{"compound": "Ca4SrO5", "space_group": "I4/m", "method": "r²SCAN", "net magnetic moment μ [μ_B/atom]": 0.0}
{"compound": "CrUO9S", "space_group": "P-1", "method": "r2SCAN+rVV10", "net magnetic moment μ [μ_B/atom]": 0.0}
{"compound": "Zn3Cs2S4", "space_group": "C222", "method": "r2SCAN+rVV10", "net magnetic moment μ [μ_B/atom]": 0.0}
{"compound": "Zn2P2S6", "space_group": "C2/m", "method": "rev-vdW-DF2", "net magnetic moment μ [μ_B/atom]": 0.0}
{"compound": "AlRu2La2", "space_group": "C2/c", "method": "r²SCAN", "net magnetic moment μ [μ_B/atom]": 0.0}
{"compound": "MoPb2O5", "space_group": "C2/m", "method": "r²SCAN", "net magnetic moment μ [μ_B/atom]": 0.0}
{"compound": "Ba3S4I2", "space_group": "C2/c", "method": "r2SCAN+rVV10", "net magnetic moment μ [μ_B/atom]": 0.0}
{"compound": "alpha-MoSi2", "method": "PBE", "net magnetic moment μ [μ_B/atom]": 0.0}
{"compound": "TaCs3S4", "space_group": "I-43m", "method": "r2SCAN+rVV10", "net magnetic moment μ [μ_B/atom]": 0.0}
{"compound": "yavapaiite-type BaMoP2O8", "method": "r²SCAN", "net magnetic moment μ [μ_B/atom]": 0.0}
{"compound": "Ni2CaB2", "space_group": "I4/mmm", "method": "r²SCAN", "net magnetic moment μ [μ_B/atom]": 0.1}
{"compound": "Ba3Ca2LaSi3", "space_group": "Pmmn", "method": "PBE", "net magnetic moment μ [μ_B/atom]": 0.0}
{"compound": "ScBiO4", "space_group": "P2/c", "method": "r²SCAN", "net magnetic moment μ [μ_B/atom]": 0.0}
{"compound": "FeLaSi", "space_group": "P4/nmm", "method": "r²SCAN", "net magnetic moment μ [μ_B/atom]": 0.0}
{"compound": "RbScTe2", "space_group": "R-3m", "method": "r2SCAN+rVV10", "net magnetic moment μ [μ_B/atom]": 0.0}
{"compound": "2H-NbLiS2", "space_group": "P63/mmc", "method": "r2SCAN+rVV10", "net magnetic moment μ [μ_B/atom]": 0.0}